compound	system	method	remark	ΔETS (vs. separated reactants) [eV]	Ea from the adsorbed state [eV]	inhibitor-induced shift in transition-state energy (inhibited minus uninhibited surface, each at its best site) [eV]	ΔE_rxn (separated reactants → adsorbed products) [eV]	ΔEr for non-interacting reactants going to non-interacting products [eV]
amorphous SiO2 with 4.1 OH per nm²	reaction Mo(CO)6 → Mo(CO)5* + CO at a full inhibitor layer of acetic acid (bound by AcOH + OH* → C2H3O2* + H2O; 3.4 per nm²), 1.45 nm² cell	HSE06-D3(BJ)//r2SCAN+rVV10	not checked against measurements; one patch of a glass that a learned potential made; the slab has a lower form	0.77	1.51	0.52	0.43	0.65